Formula  Case  Method  Remark  Result
the aqueous cleavage of the Si-O bond of SiF3-OH by H2PO4⁻  3 further explicit waters, etchant at 1 mol/L, associative path  LC-ωPBE-D3(BJ)/SMD//B3LYP-D4  this method missed its lab check  Gibbs energy of the reactant complex relative to the separated reactants (25 °C) 3.3 kJ/mol; Gibbs energy of the first transition state relative to the separated reactants (Si-O forms, 25 °C) 11.4 kJ/mol; Gibbs energy of the first intermediate relative to the separated reactants (adduct, 25 °C) -22.4 kJ/mol; Gibbs energy of the second intermediate relative to the separated reactants (adduct, 25 °C) 4.7 kJ/mol; Gibbs energy of the third transition state relative to the separated reactants (Si-O breaks, 25 °C) 25.9 kJ/mol; Gibbs energy of the product complex relative to the separated reactants (25 °C) 19.2 kJ/mol
Si–N scission of a water-solvated silicon nitride cluster (Si(NHSiH₃)₃-NH₂) by H₃PO₄ in combination with the H₃O⁺ cation  associative mechanism, 3 additional explicit waters, preformed etchant complex at 1 mol/L  ωB97M-V/SMD//B3LYP-D4  this method missed its lab check  Gibbs energy of the reactant complex relative to the separated reactants (25 °C) -11.0 kJ/mol; Gibbs energy of the first transition state relative to the separated reactants (Si-O forms, 25 °C) -2.0 kJ/mol; Gibbs energy of the first intermediate relative to the separated reactants (adduct, 25 °C) -12.8 kJ/mol; Gibbs energy of the second transition state relative to the separated reactants (H transfer, 25 °C) -12.7 kJ/mol; Gibbs energy of the second intermediate relative to the separated reactants (adduct, 25 °C) -43.6 kJ/mol; Gibbs energy of the third transition state relative to the separated reactants (Si-N breaks, 25 °C) -27.3 kJ/mol
the aqueous cleavage of the Si-N bond of Si(CH3)(OH)2-NHSiH3 (a cluster model of SiCN) by H2PO4⁻  3 further explicit waters, etchant at 1 mol/L, associative path  ωB97M-V/SMD//B3LYP-D4  this method missed its lab check  Gibbs energy of the reactant complex relative to the separated reactants (25 °C) 10.7 kJ/mol; Gibbs energy of the first transition state relative to the separated reactants (Si-O forms, 25 °C) 64.3 kJ/mol; Gibbs energy of the intermediate relative to the separated reactants (adduct, 25 °C) 17.8 kJ/mol; Gibbs energy of the second transition state relative to the separated reactants (Si-N breaks, 25 °C) 21.5 kJ/mol; Gibbs energy of the product complex relative to the separated reactants (25 °C) -12.0 kJ/mol
aqueous cleavage of the B-O bond of B(OH)F-OSi(OH)3 (a cluster model of borosilicate glass) by F⁻ with NH4⁺  associative mechanism, 3 additional explicit waters, preformed etchant complex at 1 mol/L  ωB97M-V/SMD//B3LYP-D4  this method missed its lab check  Gibbs energy of the reactant complex relative to the separated reactants (25 °C) 11.6 kJ/mol; Gibbs energy of the first intermediate relative to the separated reactants (adduct, 25 °C) -30.4 kJ/mol; Gibbs energy of the second intermediate relative to the separated reactants (adduct, 25 °C) 30.6 kJ/mol; Gibbs energy of the product complex relative to the separated reactants (25 °C) -20.9 kJ/mol
the aqueous cleavage of the Si-O bond of Si(C(CH3)3)(OH)2-OSiH3 (a cluster model of a low-k film or a silane's monolayer) by water (helped by H3PO4)  3 further explicit waters, etchant at 1 mol/L, associative path  PBE0-D3(BJ)/SMD//B3LYP-D4  this method missed its lab check  Gibbs energy of the reactant complex relative to the separated reactants (25 °C) 4.5 kJ/mol; Gibbs energy of the intermediate relative to the separated reactants (adduct, 25 °C) 118.4 kJ/mol; Gibbs energy of the product complex relative to the separated reactants (25 °C) 27.5 kJ/mol
Si-N bond breaking by H2O (H₃PO₄-assisted, aqueous, Si3N4 cluster model SiF₃-NHSi(NH₂)₃)  3 additional explicit water molecules, 1 M etchant, associative mechanism  LC-ωPBE-D3(BJ)/SMD//B3LYP-D4  this method missed its lab check  Gibbs energy of the reactant complex relative to the separated reactants (25 °C) -8.7 kJ/mol; Gibbs energy of the first transition state relative to the separated reactants (Si-O forms, 25 °C) 6.0 kJ/mol; Gibbs energy of the first intermediate relative to the separated reactants (adduct, 25 °C) -11.8 kJ/mol; Gibbs energy of the second transition state relative to the separated reactants (H transfer, 25 °C) -8.5 kJ/mol; Gibbs energy of the second intermediate relative to the separated reactants (adduct, 25 °C) -54.4 kJ/mol; Gibbs energy of the third transition state relative to the separated reactants (H transfer, 25 °C) -32.8 kJ/mol
aqueous In-O scission with H₂O₂ as the etching species (no O-O cleavage, In(OH)F(H₂O)-OIn(OH)₂(H₂O) cluster for In₂O₃)  microsolvated by 3 extra waters, 1 mol/L etchant, metal binds the entering ligand first  ωB97M-V/C-PCM//B3LYP-D4  this method missed its lab check; includes the metal's uptake of water; the metal may hold too few waters; forms with a further bridge, which can be much lower, were left out  Gibbs energy of the reactant complex relative to the separated reactants (25 °C) -86.6 kJ/mol; Gibbs energy of the first transition state relative to the separated reactants (In-O forms, 25 °C) -64.9 kJ/mol; Gibbs energy of the intermediate relative to the separated reactants (with the bond whole and a new group other than water on the metal, 25 °C) -87.2 kJ/mol; Gibbs energy of the second transition state relative to the separated reactants (In-O breaks, 25 °C) -41.8 kJ/mol; Gibbs energy of the product complex relative to the separated reactants (25 °C) -59.0 kJ/mol
the aqueous cleavage of the Si-O bond of Si(OH)3-OH by acid hydrolysis with H3O⁺  6 further explicit waters, etchant at 1 mol/L, associative path  r2SCAN-D4/SMD//B3LYP-D4  this method missed its lab check; probably too high, as the hydronium must stay beside the bond  Gibbs energy of the reactant complex relative to the separated reactants (25 °C) 8.0 kJ/mol; Gibbs energy of the first intermediate relative to the separated reactants (adduct, 25 °C) 56.3 kJ/mol; Gibbs energy of the second intermediate relative to the separated reactants (adduct, 25 °C) 54.5 kJ/mol; Gibbs energy of the third transition state relative to the separated reactants (Si-O breaks, 25 °C) 58.3 kJ/mol; Gibbs energy of the product complex relative to the separated reactants (25 °C) 10.8 kJ/mol
aqueous cleavage of the Si-Si bond of SiH2(NH2)-SiH3 (a cluster model of silicon-rich nitride) by water  model with 3 extra explicit waters, reacting associatively in pure water  ωB97M-V/SMD//B3LYP-D4  this method missed its lab check  Gibbs energy of the reactant complex relative to the separated reactants (25 °C) 15.8 kJ/mol; Gibbs energy of the first transition state relative to the separated reactants (Si-O forms and 4 H transfers, 25 °C) 71.7 kJ/mol; Gibbs energy of the first intermediate relative to the separated reactants (adduct, 25 °C) -9.9 kJ/mol; Gibbs energy of the second transition state relative to the separated reactants (Si-Si breaks, 25 °C) 58.5 kJ/mol; Gibbs energy of the second intermediate relative to the separated reactants (with the bond broken and a new group on the center, 25 °C) 47.7 kJ/mol; Gibbs energy of the product complex relative to the separated reactants (25 °C) -110.9 kJ/mol
the aqueous cleavage of the Si-C bond of Si(OH)3-CH3 (a cluster model of a low-k organosilicate) by OH⁻  no further explicit waters, etchant at 1 mol/L, associative path  ωB97M-V/SMD//B3LYP-D4  this method missed its lab check; with so few waters the separated reactants lie too high, so the etchant seems too reactive  Gibbs energy of the reactant complex relative to the separated reactants (25 °C) -42.1 kJ/mol; Gibbs energy of the first transition state relative to the separated reactants (Si-O forms, 25 °C) 13.9 kJ/mol; Gibbs energy of the intermediate relative to the separated reactants (adduct, 25 °C) -10.2 kJ/mol; Gibbs energy of the second transition state relative to the separated reactants (Si-C breaks and H transfer, 25 °C) 69.2 kJ/mol; Gibbs energy of the product complex relative to the separated reactants (25 °C) -127.0 kJ/mol
the aqueous cleavage of the Sn-O bond of Sn(OH)3-OZn(OH)(H2O)2 (a cluster model of an oxide of In, Ga, Zn or Sn, such as IGZO or ITO) by acid hydrolysis with H3O⁺  3 further explicit waters, etchant at 1 mol/L, hydrolysis  ωB97M-V/C-PCM//B3LYP-D4  this method missed its lab check; includes the metal's uptake of water; the metal may hold too few waters; forms with a further bridge, which can be much lower, were left out  Gibbs energy of the reactant complex relative to the separated reactants (25 °C) -161.1 kJ/mol; Gibbs energy of the transition state relative to the separated reactants (Sn-O breaks and H transfer, 25 °C) -109.3 kJ/mol; Gibbs energy of the product complex relative to the separated reactants (25 °C) -132.9 kJ/mol
wet-chemical Si-Ge bond oxidation in SiGe (SiH(OH)₂-GeH₃ cluster) by aqueous H₂O₂ containing NH₃  microsolvated by 3 additional waters, 1 M etchant with its components preassociated, oxidation via a stepwise route  ωB97M-V/C-PCM//B3LYP-D4  this method missed its lab check  Gibbs energy of the reactant complex relative to the separated reactants (25 °C) 24.1 kJ/mol; Gibbs energy of the first transition state relative to the separated reactants (Si-O forms and H transfer, 25 °C) 41.7 kJ/mol; Gibbs energy of the intermediate relative to the separated reactants (adduct, 25 °C) 32.7 kJ/mol; Gibbs energy of the second transition state relative to the separated reactants (Ge-O forms, Si-Ge breaks, O-O breaks and 2 H transfers, 25 °C) 51.5 kJ/mol; Gibbs energy of the product complex relative to the separated reactants (25 °C) -437.3 kJ/mol
the aqueous oxidation of the Si-Si bond of SiH(OH)-Si on an edge of a ten-atom cage cut from silicon and capped with H, as on a (100) face (a cluster model of silicon) by H2SO5  3 further explicit waters, etchant at 1 mol/L, its parts already together, multistep oxidation  ωB97M-V/C-PCM//B3LYP-D4  this method missed its lab check  Gibbs energy of the reactant complex relative to the separated reactants (25 °C) 17.7 kJ/mol; Gibbs energy of the first transition state relative to the separated reactants (Si-O forms and 2 H transfers, 25 °C) 107.6 kJ/mol; Gibbs energy of the intermediate relative to the separated reactants (adduct, 25 °C) 100.9 kJ/mol; Gibbs energy of the second transition state relative to the separated reactants (Si-O forms, Si-Si breaks, O-O breaks and H transfer, 25 °C) 118.2 kJ/mol; Gibbs energy of the product complex relative to the separated reactants (25 °C) -483.5 kJ/mol
the aqueous cleavage of the Si-Si bond of SiH2(SiH3)-SiH3 (a cluster model of silicon) by HF2⁻  no further explicit waters, etchant at 1 mol/L, associative path  ωB97M-V/C-PCM//B3LYP-D4  this method missed its lab check; with so few waters the separated reactants lie too high, so the etchant seems too reactive  Gibbs energy of the reactant complex relative to the separated reactants (25 °C) 24.8 kJ/mol; Gibbs energy of the first transition state relative to the separated reactants (Si-F forms, 25 °C) 71.0 kJ/mol; Gibbs energy of the first intermediate relative to the separated reactants (adduct, 25 °C) 52.0 kJ/mol; Gibbs energy of the second intermediate relative to the separated reactants (with the bond broken and a new group on the center, 25 °C) 75.1 kJ/mol; Gibbs energy of the product complex relative to the separated reactants (25 °C) -80.9 kJ/mol
water attack on Si(OH)F₂-OH with Si–O bond rupture under aqueous conditions  model with 3 extra explicit waters, reacting associatively in pure water  PBE0-D3(BJ)/SMD//B3LYP-D4  this method missed its lab check  Gibbs energy of the reactant complex relative to the separated reactants (25 °C) -0.1 kJ/mol; Gibbs energy of the first intermediate relative to the separated reactants (adduct, 25 °C) 17.4 kJ/mol; Gibbs energy of the second transition state relative to the separated reactants (H transfer, 25 °C) 24.0 kJ/mol; Gibbs energy of the second intermediate relative to the separated reactants (adduct, 25 °C) 25.7 kJ/mol; Gibbs energy of the third transition state relative to the separated reactants (H transfer, 25 °C) 23.8 kJ/mol; Gibbs energy of the third intermediate relative to the separated reactants (adduct, 25 °C) 18.2 kJ/mol
the aqueous cleavage of the Ta-N bond of TaO(OH)2-NHTaO(OH)2 (a cluster model of the oxidised surface of a nitride of Ta) by HF with H3O⁺  3 further explicit waters, etchant at 1 mol/L, its parts already together, a path on which the metal first binds the new group  LC-ωPBE-D3(BJ)/SMD//B3LYP-D4  this method missed its lab check; includes the metal's uptake of water; the metal may hold too few waters; forms with a further bridge, which can be much lower, were left out  Gibbs energy of the reactant complex relative to the separated reactants (25 °C) -147.8 kJ/mol; Gibbs energy of the product complex relative to the separated reactants (25 °C) -257.9 kJ/mol